Calculated properties

- amorphous Sb41As20Te27S12: r²SCAN+rVV10 (remark: a learned potential made the glass) density 5.496 g/cm³, Young's modulus 22.8 GPa, mean coordination 2.74, mean bond length 2.740 Å, formation energy 0.0184 eV/atom
- Ca₀.₇Zr₀.₂Fe₀.₁ glass: r²SCAN (remark: a learned potential made the glass) density 2.385 g/cm³, mean coordination 12.2, mean bond length 3.660 Å, formation energy 0.175 eV/atom
- amorphous ZrO₂-La₂O₃-Nb₂O₅ (19.5 mol% La₂O₃ and 10.4 mol% Nb₂O₅, balance ZrO₂): r²SCAN+rVV10 (remark: a learned potential made the glass) density 5.604 g/cm³, Young's modulus 112 GPa, mean coordination of the cations 6.62, mean bond length 2.238 Å, formation energy -3.57 eV/atom
- amorphous Se₃₇S₃₁As₁₉Te₁₃: r²SCAN+rVV10 (remark: a learned potential made the glass) density 3.972 g/cm³, Young's modulus 14.7 GPa, mean coordination 2.24, mean bond length 2.380 Å, formation energy 0.0419 eV/atom